DFT results

compound  space group  functional  magnetic moment [μ_B/atom]
In8Bi  P-31m  r2SCAN+rVV10  0.00